{"formula": "Sc4RhPdGa2", "sg": "R-3m", "xc": "r2SCAN meta-GGA", "permittivity at 633 nm (ε1)": 0.78, "permittivity at 633 nm (ε2)": 7.0}
{"formula": "LaCuGeN", "sg": "P4/nmm", "xc": "r2SCAN meta-GGA", "permittivity at 633 nm (ε1)": 4.2, "permittivity at 633 nm (ε2)": 8.2}